Calculated properties

With r²SCAN, we obtain for Cu3SbSe4 in Pmn21 a mean density of states in a window of roughly ±0.4 eV centred on EF of 0.329 states/eV per atom.